Simulation summary

TiMo2TaSi4 in Pmm2
functional: r2SCAN
heat of formation: -0.29 eV atom⁻¹

monoclinic PbCd2MgSSe3 in Pm
functional: PET-OMAD-S (machine-learned potential)
heat of formation: -0.65 eV atom⁻¹

hexagonal Ga2NiHf6 in P-62m
functional: PET-OMat-S (machine-learned potential)
heat of formation: -0.38 eV atom⁻¹

triclinic La2TeSeO6F2 in P1
functional: WC
remark: doubtful: it includes the strain energy of another functional's geometry
heat of formation: -2.39 eV atom⁻¹

ZnAs2 in P-3m1
functional: RPA@r2SCAN
remark: doubtful: it includes the strain energy of another functional's geometry
heat of formation: 0.11 eV atom⁻¹
experiment: ZnAs2 (P21/c): formation enthalpy -10 kcal/mol (298 K)

rhombohedral ordered Mg0.75Zn0.25Se in R-3m
functional: WC
heat of formation: -1.11 eV atom⁻¹

HfZrMoPd in P4mm
functional: r2SCAN
heat of formation: -0.44 eV atom⁻¹

Ca2Pt3Sn in R-3m
functional: SevenNet-l3i5 (machine-learned potential)
heat of formation: -0.92 eV atom⁻¹